Crystal	Symmetry	System	Functional	Remark	Result
MoPt4	I4/m	+0.5% biaxial strain in the (001) plane	BLYP	-	near-Fermi-level density of states (DOS, window half-width ≈ 0.2 eV) 0.909 states/eV per atom
Si$_3$Sn	R3m	(0001) in-plane biaxial strain of -0.8%	PBEsol on HSE06 bands + SOC	doubtful: the k-mesh, or the interpolation on it, may be too coarse	direction-averaged hole drift mobility at room temperature 2954 cm²/Vs; mean in-plane hole mobility at room temperature (plane of strain) 4032 cm²/Vs; hole mobility perpendicular to the strained plane at room temperature 799.0 cm²/Vs
Cs2KMoCl6	Fm-3m	-	PBEsol+SOC	-	max. atomic spin moment m$_s$ 2.400 μB; maximum absolute m$_{orb}$ over all atomic sites 0.063 μB
As$_3$GaIn$_3$Sb	Amm2	(100) in-plane biaxial strain of +3.6%	r2SCAN+D3(BJ)	-	calculated bandgap 0.00 eV
C$_5$MoSi$_4$	P3m1	-	PBEsol	without LO-TO splitting	highest phonon wavenumber at q = 0 (without LO–TO splitting) 855 cm^-1
AsBeNa	P4/nmm	-	PBEsol	-	compression modulus 48 GPa
N$_3$Na	I4/mcm	-	optPBE-vdW	without LO-TO splitting	highest phonon wavenumber at q = 0 (without LO–TO splitting) 2116 cm^-1
Cu2CdTiS2Se2	Fmm2	-	r2SCAN	-	lowest zone-center optical phonon frequency (negative if imaginary) 54.09 cm^-1
AsCd$_2$I	I$\bar{4}$2d	-	AM05	-	calculated bandgap 0.67 eV
MgCdO2	I-42d	-	PBEsol	without LO-TO splitting	highest phonon wavenumber at q = 0 (without LO–TO splitting) 539 cm^-1
As$_4$Ga$_4$InP	R3m	(0001) in-plane biaxial strain of -0.75%	r2SCAN+D4	-	volume per atom 22.8 Å3/atom
GaMgPt$_2$	P4/mmm	-	N12-SX	-	calculated bandgap 0.00 eV